DFT results

formula	space group	case	method	result
Lu3Au3Sb4	R3m	interstitial H	r²SCAN	binding energy (BE) of one additional H atom -0.54 eV; V(host + one H atom) − V(host) -6.8 Å3; difference in total cell magnetic moment (with minus without one interstitial H atom) 0.00 μB
Ba$_{11}$Bi$_{4}$Te$_{5}$	Cc, no. 9	-	r2SCAN+rVV10	calculated density 5.77 g/cm³; E$_{compound}$ − E$_{competing}$ phases 58 meV/atom; cohesive energy 3.98 eV/atom
Ag$_{3}$NiF$_{6}$	P2$_{1}$/c, no. 14	-	r2SCAN+U	shear elastic modulus 15 GPa; Young modulus 43 GPa
Hf$_{2}$Pd$_{7}$Pt$_{6}$	P6$_{3}$/mcm, no. 193	-	r²SCAN	net spin moment 0.00 μ_B/atom
LuAG (LuAG)	-	neutral O vacancy	r²SCAN	vacancy-induced Δμ$_{tot}$ 0.00 μB
KInO$_{2}$	R-3m, no. 166	-	DD-r2SCANH with spin-orbit coupling	energy by which the lowest direct gap exceeds the band gap with the DD-r2SCANH functional 0.15 eV
(112)-oriented La$_{4}$Ru surface	I4$_{1}$/amd, no. 141	-	r²SCAN	surface formation energy 0.73 J/m²
CuSc$_{2}$GaO$_{5}$	P-6m2, no. 187	-	r²SCAN	net spin moment 0.00 μ_B/atom
CrSn2O4(PO4)2	Pbcn	-	r2SCAN+rVV10	ΔE$_{f}$ -2.07 eV/atom
VSbO$_{5}$	C2/c, no. 15	neutral O vacancy	r2SCAN+U	vacancy-induced Δμ$_{tot}$ 0.00 μB
(001)-oriented Ti$_{5}$N$_{4}$ surface	I4/m, no. 87	-	RPBE	CO adsorption energy using the revised PBE functional of Hammer, Hansen and Nørskov -2.31 eV
GaTi$_{15}$O$_{32}$	C2, no. 5	-	r²SCAN	ΔE$_{f}$ -3.21 eV/atom